Computed values

AlKGeO4 (No. 173) was studied in PBE+D3 (remark: doubtful: it includes the strain energy of another functional's geometry), where its formation energy equals -2.32 eV/atom.
The neutral B vacancy in schiavinatoite (BNbO4) (36-atom supercell) was studied in PBEsol (remark: doubtful: the moment doesn't fit the electron count, so bands are partly filled on this k-mesh), where its calculated widest gap near the Fermi level equals 2.371 eV and its calculated gap between filled and empty levels equals 0.000 eV.
Al2InN3 (No. 36) was studied in r2SCAN+D3(BJ), where its electron effective mass equals 0.28 m_e.
Within PBEsol, MoW2 (No. 69) is found to have a density of states within about 0.2 eV of the Fermi level of 0.522 states/eV per atom and a mean Fermi velocity of 7.221 10⁵ m/s.